Calculated properties

crystal & space group & case & theory & remark & total magnetization of the cell [μ_B] & highest spin magnetic moment among all atomic sites [μ_B] \\
\hline
CdIn2SnO6 & P-3m1 & Hg_In, with 12.5% mercury & LDA & doubtful: a missing or small moment may come from starting with too little spin, or none & 0.000 & 0.000 \\